First-principles data

With rev-vdW-DF2, we obtain for Ge2SiC (space group P3m1) (at 1.5 GPa) a (V − V_0)/V_0 of -2.567 %.

Calculations on TiMo4 (space group R-3m) (at 6 GPa) with PBEsol yield a (V − V_0)/V_0 of -2.624 %.

Calculations on NbZr3O8 (space group R-3m) (at 2.5 GPa) with PBEsol yield a (V − V_0)/V_0 of -0.937 %.

With PBEsol, we obtain for ordered Ta0.2Nb0.8N (space group R-3m) (at 4 GPa) a (V − V_0)/V_0 of -1.152 %.

With PBEsol, we obtain for Zn2AsF (space group R3m) (at 5 GPa) a (V − V_0)/V_0 of -8.259 %.

With PBEsol, we obtain for lanthanum orthoferrite (space group R-3c) (at 8 GPa) a (V − V_0)/V_0 of -4.056 %.

Calculations on TiTa2Co9 (space group P4/mmm) (at 7.5 GPa) with PBEsol yield a (V − V_0)/V_0 of -2.660 %.

With PBEsol, we obtain for AgLaNb2O7 (space group I-4m2) (at 5 GPa) a (V − V_0)/V_0 of -4.291 %.

With PBEsol, we obtain for MnHgSSe (space group P3m1) (at 1 GPa) a (V − V_0)/V_0 of -1.654 %.

Calculations on KScSn2O6 (space group P4/mmm) (at 12 GPa) with PBEsol yield a (V − V_0)/V_0 of -6.209 %.

With r2SCAN, we obtain for Sr3Hf2SnO9 (space group P4/mmm) (at 2.5 GPa) a (V − V_0)/V_0 of -1.373 %.

With r2SCAN, we obtain for ordered Ni2Ge0.5Sn0.5 (space group P-6m2) (at 2.5 GPa) a (V − V_0)/V_0 of -1.355 %.

With PBEsol, we obtain for LuWAs3 (space group R-3c) (at 8 GPa) a (V − V_0)/V_0 of -6.810 %.

With rVV10, we obtain for SnMoS3Se (space group P3m1) (at 6 GPa) a (V − V_0)/V_0 of -10.42 %.

With PBEsol, we obtain for rhombohedral antimony (at 1 GPa) a (V − V_0)/V_0 of -2.065 %.

Calculations on Nb2VN3 (space group P-6m2) (at 8 GPa) with LDA yield a (V − V_0)/V_0 of -2.145 %.